[DFT (PBEsol)] Zr₃Ni₄Ge₄ in Immm, No. 71, -2.4% biaxial strain in the (001) plane: density of states within about 0.4 eV of the Fermi energy = 0.445 states/eV per atom, strain energy per atom = 19.70 meV per atom, average in-plane stress (σxx + σyy)/2 (tensile > 0) = -8.973 GPa
[LDA (VWN)] Ru₂Ir₉Co in P4/mmm, No. 123: density of states within about 0.4 eV of the Fermi energy = 0.989 states/eV per atom, spin polarisation near the Fermi level = -0.20 %
[BEEF-vdW] Sr₆AlGaO₂ in I4/mmm, No. 139: density of states within about 0.4 eV of the Fermi energy = 0.692 states/eV per atom
[DFT (PBEsol)] SnC₈Si₃ in P3m1, No. 156: density of states within about 0.4 eV of the Fermi energy = 0.100 states/eV per atom
[DFT (PBEsol)] NbMoSi₂C₄ in P3m1, No. 156, P3m1 order with 10% unlike pairs (remark: doubtful: the average over energy may be far from the value at the Fermi level itself, and can even change the other way): density of states within about 0.4 eV of the Fermi energy = 0.390 states/eV per atom
[HSE06 hybrid DFT] SnC₂Si₁₃ in P-42m, No. 111: density of states within about 0.4 eV of the Fermi energy = 0.042 states/eV per atom
[r2SCAN+rVV10+SOC] TaIr₃Al₂ in P6₃/mmc, No. 194: density of states within about 0.4 eV of the Fermi energy = 0.403 states/eV per atom
[DFT (PBEsol)] Ir₃Fe in Cmcm, No. 63: density of states within about 0.4 eV of the Fermi energy = 1.076 states/eV per atom, maximum spin magnetic moment on a single atom = 2.316 μB
[rev-vdW-DF2] MoReS₂Te₂ in Imm2, No. 44: density of states within about 0.4 eV of the Fermi energy = 0.430 states/eV per atom
[AM05] MoMnAs in P4₂/mmc, No. 131: density of states within about 0.4 eV of the Fermi energy = 0.531 states/eV per atom
[OFR2] TaWS₂Te₂ in P3m1, No. 156, -3.6% biaxial strain in the (0001) plane, other dimensions held (remark: doubtful: the average over energy may be far from the value at the Fermi level itself, and can even change the other way): density of states within about 0.4 eV of the Fermi energy = 0.506 states/eV per atom
[r2SCAN meta-GGA] Zr₃TiSb₂As₂ in P-6m2, No. 187: density of states within about 0.4 eV of the Fermi energy = 0.372 states/eV per atom